First-principles data

compound & space group & method & V$_{zz}$(Ca) [×10²¹ V/m²] & asymmetry parameter η of the Ca EFG tensor & magnitude of the Ca quadrupole coupling constant [MHz] & highest pure quadrupole resonance frequency of calcium [MHz] \\
\hline
Ca$_2$PdO$_4$ & Pbam & DFT (r2SCAN) & 4.27 & 0.78 & 4.21 & 0.843 \\